Calculated properties

With vdW-DF2, we obtain for Hf2ZrFe [Cmc21, orthorhombic] (remark: doubtful: it includes the strain energy of another functional's geometry) an energy of mixing from Zr3Fe and Hf3Fe in the Cmcm structure of 9.175 meV/atom.